Computed values

According to DFT-PBEsol, delta-SnAu [P6_3/mmc, No. 194] (uniaxial strain ∥ [0001]: +0.5%) has a wavenumber of the lowest-lying optical phonon at the Brillouin zone centre (negative if imaginary) of 53.94 cm-1.
At the DFT-PBEsol level, Cs2P2SO5 [Imm2, No. 44] (-2% isotropic strain within the (001) plane) shows a wavenumber of the lowest-lying optical phonon at the Brillouin zone centre (negative if imaginary) of -41.22 cm-1, an orientationally averaged electronic relative permittivity εr,∞ of 2.489 and an orientationally averaged refractive index in the long-wavelength limit of 1.578.
At the DFT-HSE06 level, Y6C3Se2S [C2/m] (at 3 GPa) shows a wavenumber of the lowest-lying optical phonon at the Brillouin zone centre (negative if imaginary) of 129.1 cm-1.
At the PET-OMat-S (machine-learned potential) level, Al2In4PSb5 [P3m1, No. 156] (-1.5% isotropic strain within the (0001) plane) shows a wavenumber of the lowest-lying optical phonon at the Brillouin zone centre (negative if imaginary) of 21.14 cm-1.
At the DFT-PBEsol level, SnInAlSrO6 [R3, No. 146] (+1% isotropic strain within the (11-20) plane) shows a wavenumber of the lowest-lying optical phonon at the Brillouin zone centre (negative if imaginary) of 98.02 cm-1, an orientationally averaged electronic relative permittivity εr,∞ of 3.484 and an orientationally averaged refractive index in the long-wavelength limit of 1.867.
According to DFT-PBEsol, CdZn4SeTe4 [R3m] (+2.4% biaxial strain in the (10-10) plane, other dimensions held) has a wavenumber of the lowest-lying optical phonon at the Brillouin zone centre (negative if imaginary) of 27.45 cm-1.
According to DFT-r2SCAN, Pd3Ag2AuO6 [P2/m] has a wavenumber of the lowest-lying optical phonon at the Brillouin zone centre (negative if imaginary) of 81.67 cm-1.
According to PET-OMAD-S (machine-learned potential), Hf2N2Te [P6_3/mmc, No. 194] has a wavenumber of the lowest-lying optical phonon at the Brillouin zone centre (negative if imaginary) of 47.96 cm-1.
According to GFN1-xTB (tight binding), AlPt7 [Fm-3m, No. 225] has a wavenumber of the lowest-lying optical phonon at the Brillouin zone centre (negative if imaginary) of 76.84 cm-1.
According to HSE06+D3(BJ), LuSbI6 [C2, No. 5] (ε_biax = +2% in the (001) plane, all other strains zero) has a wavenumber of the lowest-lying optical phonon at the Brillouin zone centre (negative if imaginary) of 35.62 cm-1.
According to DFT-r2SCAN, MgBa3O4 [Cmmm, No. 65] has a wavenumber of the lowest-lying optical phonon at the Brillouin zone centre (negative if imaginary) of -197.1 cm-1, an orientationally averaged electronic relative permittivity εr,∞ of 3.903 and an orientationally averaged refractive index in the long-wavelength limit of 1.976.
According to PET-OMAD-S (machine-learned potential), SnSi3 [P-3m1] has a wavenumber of the lowest-lying optical phonon at the Brillouin zone centre (negative if imaginary) of 43.83 cm-1.
According to PET-MAD-S 1.6 (machine-learned potential), InB4NP4 [R3m] (on the lattice of InB4NAs4) has a wavenumber of the lowest-lying optical phonon at the Brillouin zone centre (negative if imaginary) of 79.35 cm-1.
According to DFT-r2SCAN, NiAs-type CuSn [P6_3/mmc, No. 194] (-2.4% isotropic strain within the (10-10) plane) has a wavenumber of the lowest-lying optical phonon at the Brillouin zone centre (negative if imaginary) of 114.3 cm-1.
According to DFT-r2SCAN, ZrKF5 [Immm, No. 71] (-1.5% isotropic strain within the (001) plane) has a wavenumber of the lowest-lying optical phonon at the Brillouin zone centre (negative if imaginary) of 16.01 cm-1, an orientationally averaged electronic relative permittivity εr,∞ of 1.890 and an orientationally averaged refractive index in the long-wavelength limit of 1.375.
At the DFT-PBEsol level, AgK2Sb [Cmcm, No. 63] shows a wavenumber of the lowest-lying optical phonon at the Brillouin zone centre (negative if imaginary) of 56.98 cm-1, an orientationally averaged electronic relative permittivity εr,∞ of 7.569 and an orientationally averaged refractive index in the long-wavelength limit of 2.751.
At the DFT-r2SCAN level, Ga3BN2P2 [P-4m2, No. 115] shows a wavenumber of the lowest-lying optical phonon at the Brillouin zone centre (negative if imaginary) of 123.2 cm-1.
At the Stillinger-Weber (force field) level, zinc-blende HgSe (-2% isotropic strain within the (110) plane) shows a wavenumber of the lowest-lying optical phonon at the Brillouin zone centre (negative if imaginary) of 218.6 cm-1.
At the DFT-PBEsol level, V2CSn [R-3m, No. 166] shows a wavenumber of the lowest-lying optical phonon at the Brillouin zone centre (negative if imaginary) of 95.04 cm-1, a phonon-limited basal-plane resistivity at room temperature of 28.05 micro-ohm cm, a ρc (phonon-limited, 300 K) of 41.47 micro-ohm cm, an electron-phonon coupling constant λ of 0.721 and an electron mean free path at room temperature of 2.887 nm.
At the BEEF-vdW level, ordered In0.5Ga0.5Se [P3m1, No. 156] shows a wavenumber of the lowest-lying optical phonon at the Brillouin zone centre (negative if imaginary) of 16.74 cm-1.
At the DFT-PBEsol level, AlRuBiLaO6 [R3, No. 146] (at 12 GPa) shows a wavenumber of the lowest-lying optical phonon at the Brillouin zone centre (negative if imaginary) of 117.0 cm-1.
At the DFT-PBEsol level, BiCaS2Br [C2/m, No. 12] (+3% isotropic strain within the (010) plane) shows a wavenumber of the lowest-lying optical phonon at the Brillouin zone centre (negative if imaginary) of 30.19 cm-1, an orientationally averaged electronic relative permittivity εr,∞ of 6.142 and an orientationally averaged refractive index in the long-wavelength limit of 2.478.
At the GFN1-xTB (tight binding) level, B2NP [Pmc2_1, No. 26] shows a wavenumber of the lowest-lying optical phonon at the Brillouin zone centre (negative if imaginary) of 241.9 cm-1.
At the PET-OMat-S (machine-learned potential) level, NiS2 [Pnnm, No. 58] shows a wavenumber of the lowest-lying optical phonon at the Brillouin zone centre (negative if imaginary) of 114.4 cm-1.
At the PET-OMAD-S (machine-learned potential) level, ordered Hf0.5Zr1.5Ag [P4mm, No. 99] shows a wavenumber of the lowest-lying optical phonon at the Brillouin zone centre (negative if imaginary) of 65.97 cm-1.
According to HSE06+D3, TiClI3 [P6_3mc, No. 186] (at 3 GPa) has a wavenumber of the lowest-lying optical phonon at the Brillouin zone centre (negative if imaginary) of 10.78 cm-1.
According to DFT-r2SCAN, Nb2Sr2O7 [Cmc2_1, No. 36] has a wavenumber of the lowest-lying optical phonon at the Brillouin zone centre (negative if imaginary) of 49.10 cm-1.
At the SevenNet-0 (machine-learned potential) level, Hf2NSe [P6_3/mmc, No. 194] shows a wavenumber of the lowest-lying optical phonon at the Brillouin zone centre (negative if imaginary) of 42.47 cm-1.
According to rev-vdW-DF2, PtPd2In [P4/mmm] has a wavenumber of the lowest-lying optical phonon at the Brillouin zone centre (negative if imaginary) of 111.3 cm-1.
At the DFT-r2SCAN level, CrTiSe2 [P-31m, No. 162] (remark: doubtful: it relaxed to a cell whose proportions differ from the given one's by over 8%) shows a wavenumber of the lowest-lying optical phonon at the Brillouin zone centre (negative if imaginary) of 83.91 cm-1.
At the DFT-r2SCAN level, β1-Cu3Al [Fm-3m] (+1.5% uniaxial strain along [111]) shows a wavenumber of the lowest-lying optical phonon at the Brillouin zone centre (negative if imaginary) of 152.4 cm-1.
At the DFT-PBEsol level, LaAuAl [C2/m] shows a wavenumber of the lowest-lying optical phonon at the Brillouin zone centre (negative if imaginary) of 48.45 cm-1, an electron-phonon coupling constant λ of 0.362 and an electron mean free path at room temperature of 5.516 nm.